Q: What does r2SCAN give for Mg on the Ge site in alpha-quartz GeO2 (remark: this charge state isn't settled)?
A: The on-site magnetic moment of Mg in the +3 charge state, integrated over the PAW sphere is 0.00 Bohr magnetons.